crystal	symmetry	case	method	remark	surface energy per unit area [J/m2]
TiTa(100)	#65	9.3 Å film	optPBE-vdW	doubtful: it includes the strain energy of another functional's geometry	2.11
CrFeSi(110)	#216	13.1 Å film	SevenNet-0 (machine-learned potential)	-	1.81
NpFe<sub>2</sub>Si<sub>2</sub>(100)	#139	7.8 Å film	SevenNet-0 (machine-learned potential)	-	1.89
BaCaZnP<sub>2</sub>(100)	#36	4.2 Å film	HSE06	-	0.71
W<sub>2</sub>Al(11-20)	#164	8.9 Å film	r2SCAN+SOC	-	2.69
CdCoOS	P4/nmm	(100) surface, 11.2 Å film	CHGNet 0.3.0 (machine-learned potential)	-	0.29
ScIn<sub>2</sub>AlN<sub>4</sub>(11-20)	#160	4.7 Å film	MACE-MPA-0 (machine-learned potential)	-	1.67
Pt<sub>5</sub>Cu<sub>7</sub>(010)	#12	12.1 Å film	r²SCAN	-	1.79
KHoS2	R-3m	(11-20) surface, 4.0 Å film	PET-OMat-S (machine-learned potential)	not the ground state	0.47
ZnInSn	F-43m	(110) surface, 4.6 Å film	r²SCAN	-	0.51
Ba<sub>3</sub>Cu<sub>2</sub>O<sub>5</sub>(010)	#71	4.0 Å film	HSE06	doubtful: it includes the strain energy of another functional's geometry	0.65
Ba2AuCu	Amm2	(010) surface, 11.3 Å film	AM05	doubtful: it includes the strain energy of another functional's geometry	0.81
Hf2PtNiSi2	R3m	(11-20) surface, 10.4 Å film	HSE12s	doubtful: it includes the strain energy of another functional's geometry	2.36
Y<sub>2</sub>PbTe<sub>4</sub>(001)	#12	13.6 Å film	PBEsol	-	0.63
Zn<sub>2</sub>In<sub>2</sub>O<sub>5</sub>(11-20)	#160	6.9 Å film	MACE-MPA-0 (machine-learned potential)	-	0.82
InGa<sub>4</sub>P<sub>4</sub>Sb(100)	#44	7.9 Å film	WC	doubtful: it includes the strain energy of another functional's geometry	0.70
Hf<sub>2</sub>Mo<sub>3</sub>Si<sub>4</sub>(010)	#14	6.7 Å film	PET-OMAD-S (machine-learned potential)	-	2.50
Sr<sub>2</sub>CoPtO<sub>6</sub>(100)	#87	5.2 Å film	MACE-MPA-0 (machine-learned potential)	-	0.72
SrSb<sub>2</sub>(110)	#11	12.7 Å film	r2SCAN+SOC	doubtful: it includes the strain energy of another functional's geometry	0.52
chalcopyrite BeGeN<sub>2</sub>(110)	-	7.4 Å film	r²SCAN	-	2.33
Ta5Rh4Pd	P4/mmm	(101) surface, 11.2 Å film	HSE06	doubtful: it includes the strain energy of another functional's geometry	2.75
Pt<sub>3</sub>Pd<sub>7</sub>(100)	#12	13.7 Å film	HSE06	doubtful: it includes the strain energy of another functional's geometry	1.78
Mg<sub>4</sub>In<sub>3</sub>(0001)	#176	5.3 Å film	PET-OMat-S (machine-learned potential)	-	0.41
Sr<sub>2</sub>AuCu(100)	#11	11.5 Å film	vdW-DF	-	0.73
AgAl<sub>8</sub>(101)	#139	10.9 Å film	r2SCAN+SOC	-	1.08
K<sub>2</sub>CaSn<sub>2</sub>S<sub>4</sub>(100)	#12	13.0 Å film	r2SCAN+D3(BJ)	-	0.38
Zr<sub>5</sub>In<sub>3</sub>(110)	#69	7.6 Å film	HSE06	doubtful: it includes the strain energy of another functional's geometry	1.46
K<sub>2</sub>Hg<sub>2</sub>AsSb(11-20)	#156	7.0 Å film	PET-OMat-S (machine-learned potential)	-	0.25
Pd<sub>2</sub>NiAu(110)	#123	5.9 Å film	HSE06	doubtful: it includes the strain energy of another functional's geometry	1.19
Ti2Co3Ge	P63/mmc	(10-10) surface, 12.5 Å film	HSE06	doubtful: it includes the strain energy of another functional's geometry	2.69
MgSc2Au4In	R-3m	(11-20) surface, 7.0 Å film	PET-OMAD-S (machine-learned potential)	-	1.08
LaYIrGa(010)	#38	4.2 Å film	PBEsol	-	0.94